First-principles data

Calculations on double perovskite Ba₂CdO₆W with PBE0 yield a calculated E$_{g}$^dir of 5.56 eV, a ρ of 7.60 g/cm³ and an energy relative to competing phases of -28 meV per atom.
With hybrid DFT (HSE06), we obtain for Mg$_{2}$RuH$_{6}$ (magnesium ruthenium hydride) (Fm$\bar{3}$m, #225) a calculated E$_{g}$^dir of 4.53 eV.
With hybrid DFT (HSE06), we obtain for tetragonal PtK₂Cl₄ (P4/mmm, tetragonal) a calculated E$_{g}$^dir of 3.38 eV.
Calculations on CsHoS$_{2}$ (cesium holmium sulfide) (R$\bar{3}$m, #166) with hybrid DFT (HSE06) (remark: 4f levels left out) yield a calculated E$_{g}$^dir of 3.58 eV.